First-principles data

HSE06 predicts that ordered LiIn0.5Al0.5SeS (C2) has a lattice parameter along the a axis of 12.97 Å, a b lattice parameter of 5.556 Å, a c-axis length of 5.540 Å, a volumetric mass density of 3.462 g cm⁻³, a mean nearest-neighbour (NN) spacing of 2.367 Å and a β (conventional cell) of 114.8 °.